Simulation summary

With ab initio molecular dynamics (r2SCAN, at a learned potential's melting point), we obtain for Rh2InSi (Pmmn) a volume of the crystal at the calculated melting point, by ab initio dynamics of 17.05 Å³ per atom.